Simulation summary

CaAlAs (space group #63) | DFT (r2SCAN) | quadrupole coupling size (Al) 12.1 MHz | highest NQR line (Al) 3.28 MHz | field gradient Vzz (As) -7.09 ×10²¹ V/m² | field gradient's asymmetry (As) 0.17 | quadrupole coupling size (As) 53.3 MHz | highest NQR line (As) 26.8 MHz
SrHfTeO6 (space group #163) | DFT (r2SCAN) | quadrupole coupling size (O) 6.18 MHz | highest NQR line (O) 1.84 MHz
CaCrH5 (space group Pnma) | DFT (r2SCAN) | quadrupole coupling size (Cr) 7.06 MHz | highest NQR line (Cr) 4.01 MHz
CaCuAl2 (space group Cmcm) | DFT (r2SCAN) | quadrupole coupling size (Cu) 7.69 MHz | highest NQR line (Cu) 4.02 MHz | field gradient Vzz (Al) 2.04 ×10²¹ V/m² | field gradient's asymmetry (Al) 0.37 | quadrupole coupling size (Al) 7.24 MHz | highest NQR line (Al) 2.12 MHz
PtCuGa (space group #156) | DFT (r2SCAN) | quadrupole coupling size (Ga) 39.4 MHz | highest NQR line (Ga) 19.7 MHz
TiCuAg (space group #129) | DFT (r2SCAN) | quadrupole coupling size (Cu) 15.5 MHz | highest NQR line (Cu) 7.75 MHz | field gradient Vzz (Ag) -1.32 ×10²¹ V/m² | field gradient's asymmetry (Ag) 0.00
KGdTa2O7 (space group P4/mmm) | DFT (r2SCAN) | quadrupole coupling size (Gd) 141 MHz | highest NQR line (Gd) 70.5 MHz | field gradient Vzz (Ta) -15.3 ×10²¹ V/m² | field gradient's asymmetry (Ta) 0.00 | quadrupole coupling size (Ta) 1176 MHz | highest NQR line (Ta) 252 MHz
Zr2NbSn (space group #123) | DFT (r2SCAN) | quadrupole coupling size (Nb) 23.2 MHz | highest NQR line (Nb) 3.87 MHz | field gradient Vzz (Sn) 1.32 ×10²¹ V/m² | field gradient's asymmetry (Sn) 0.00
HfZrTiIr (space group #44) | DFT (r2SCAN) | quadrupole coupling size (Zr) 38.4 MHz | highest NQR line (Zr) 11.5 MHz | field gradient Vzz (Ti) 2.66 ×10²¹ V/m² | field gradient's asymmetry (Ti) 0.56 | quadrupole coupling size (Ti) 15.9 MHz | highest NQR line (Ti) 3.29 MHz
LaNi2Si (space group P63/mmc) | DFT (r2SCAN) | quadrupole coupling size (Ni) 19.8 MHz | highest NQR line (Ni) 9.91 MHz | field gradient Vzz (Si) 3.49 ×10²¹ V/m² | field gradient's asymmetry (Si) 0.00
Ba2AlSbAs (space group P21/m) | r2SCAN+rVV10 | quadrupole coupling size (Sb) 184 MHz | highest NQR line (Sb) 52.9 MHz | field gradient Vzz (As) -9.40 ×10²¹ V/m² | field gradient's asymmetry (As) 0.93 | quadrupole coupling size (As) 70.7 MHz | highest NQR line (As) 40.1 MHz
CuAl (space group #141) | DFT (r2SCAN) | quadrupole coupling size (Al) 0.232 MHz | highest NQR line (Al) 0.070 MHz
MgZn2TeO6 (space group C2/c) | DFT (r2SCAN) | quadrupole coupling size (Zn) 8.29 MHz | highest NQR line (Zn) 2.24 MHz | field gradient Vzz (Te) -7.26 ×10²¹ V/m² | field gradient's asymmetry (Te) 0.14
TiMoB2 (space group Pmc21) | DFT (r2SCAN) | quadrupole coupling size (Mo) 1.75 MHz | highest NQR line (Mo) 0.524 MHz
zircon ScVO4 | DFT (r2SCAN) | quadrupole coupling size (V) 4.10 MHz | highest NQR line (V) 0.878 MHz | field gradient Vzz (O) -2.36 ×10²¹ V/m² | field gradient's asymmetry (O) 0.69 | quadrupole coupling size (O) 1.46 MHz | highest NQR line (O) 0.407 MHz
LaPd2Zn2 (space group #12) | DFT (r2SCAN) | quadrupole coupling size (Pd) 160 MHz | highest NQR line (Pd) 47.8 MHz | field gradient Vzz (Zn) 2.69 ×10²¹ V/m² | field gradient's asymmetry (Zn) 0.14 | quadrupole coupling size (Zn) 7.93 MHz | highest NQR line (Zn) 2.37 MHz